Computed values

compound, system, method, remark, segregation energy from a substitutional site in bulk TiSi2 (negative if bound) [eV]
Sn substituting for Ti at the (113) twin boundary in C54 TiSi2, "substituting for Ti 3.5 Å from the boundary plane, one solute atom per 0.72 nm², with a the shortest axis and c the longest", DFT-r2SCAN, not checked against measurements, -0.18